Task: estimate the r²SCAN result for Ca2CdPSb (Cmc21).
Answer: hole effective mass mh* harmonically averaged over directions 0.459 mₑ and median photon energy of the optical transitions 3.547 eV

Q: What does HISS+SOC give for Au2Ga2Sb(0001) surface (P63/mmc) (thickness t = 6.4 Å) (remark: doubtful: it includes the strain energy of another functional's geometry)?
A: The surface energy per unit area is 0.7 J/m².

Task: estimate the PBEsol result for Fe11Ni2Co2Pt (P4/mmm) (middle pair).
Answer: D(E) averaged from about 0.4 eV below to about 0.4 eV above EF 0.955 states/eV per atom, spin polarization P close to the Fermi level -46.44 %, total spin magnetic moment of the cell 34.42 μ_B, maximum local spin moment 2.735 μ_B and pair interaction energy E_int (negative values indicate attraction) 0.049 eV

Task: estimate the LDA result for the (100) surface of Mn2Hg5 (P4/mbm) (4.9 Å film).
Answer: work function Φ 2.9 eV

Q: What does r²SCAN give for Sb substituting for Cu in Ba2CuZnO4 (P4/mmm) (1 in 4)?
A: The cell length a is 3.991 angstrom, the lattice parameter c is 8.873 angstrom, the mean distance between the dopant and its 4 nearest neighbours is 1.982 angstrom and the relative variation of the volume per atom is 1.046 %.

Task: estimate the r²SCAN result for the (010) surface of NiCuAl (Cmcm) (17.6 Å film).
Answer: mean nearest-neighbour (NN) spacing 2.461 angstrom, separation of the film's two opposite outermost atomic planes 15.90 angstrom and min. internuclear distance 2.446 angstrom

Task: estimate the r²SCAN result for Hf4Cu4Ge2Si2BiSb3 (Fmm2).
Answer: ρ_calc 9.745 g/cc, mean nearest-neighbour (NN) spacing 2.704 angstrom, cell length a 7.622 angstrom, cell length b 7.623 angstrom, lattice parameter c 20.46 angstrom and mean bond length at the Sb site for 8-fold coordination 2.792 angstrom

Task: estimate the r2SCAN+D3(BJ)-ATM result for the point defect Al_In (q = 0) (site 4 of 5) in In5AlAs6 (Pm) (24-atom supercell, referenced to the pure elements) (remark: doubtful: it includes the strain energy of another functional's geometry).
Answer: formation energy E_f -0.3 eV

Q: What does PET-OMat-S (machine-learned potential) give for LaFe2C2 (Fddd)?
A: The lowest q = 0 optical phonon frequency ν_opt (minus sign if imaginary) is 105.1 cm^-1.

Task: estimate the PBEsol result for CaFeC (P4/nmm).
Answer: D(E) averaged from about 0.2 eV below to about 0.2 eV above EF 0.591 states/eV per atom, isotropic shear modulus μ (Hill approximation) 45.51 GPa, Young's modulus (Voigt–Reuss–Hill average) 111.5 GPa, C11 206.3 GPa, C12 33.31 GPa and C13 21.60 GPa

Q: What does r2SCAN+D3(BJ)-ATM give for the point defect V_Ti (q = 0) (next to 3 C and 2 N) in Ti8C3N4 (C2/m) (supercell size: 30 atoms)?
A: The D(E) averaged from about 0.4 eV below to about 0.4 eV above EF is 0.302 states/eV per atom.

Q: What does r²SCAN give for Au2Cu3Al2(001) surface (C2/m) (thickness t = 18.9 Å)?
A: The D(E) averaged from about 0.2 eV below to about 0.2 eV above EF is 0.307 states/eV per atom.

Task: estimate the PBEsol result for the point defect Mg_Mn in MnBiO4 (Cmmm) (1 of 4 replaced).
Answer: D(E) averaged from about 0.4 eV below to about 0.4 eV above EF 0.200 states/eV per atom, spin polarization P close to the Fermi level 5.46 %, total spin magnetic moment of the cell 8.867 μ_B and maximum local spin moment 2.648 μ_B

Q: What does MEAM (force field) give for FeCo5(010) surface (Cmmm) (thickness t = 5.3 Å)?
A: The surface energy per unit area is 2.4 J/m².

Q: What does HSE06 give for the point defect V_N (q = 0) (site 2 of 6) in Zr2Ti3NbN6 (Pmm2) (supercell size: 48 atoms)?
A: The D(E) averaged from about 0.4 eV below to about 0.4 eV above EF is 0.326 states/eV per atom.

Task: estimate the vdW-DF-cx result for the (100) surface of SrZnO2 (Pna21) (9.4 Å film).
Answer: E_vac − E_CBM 1.2 eV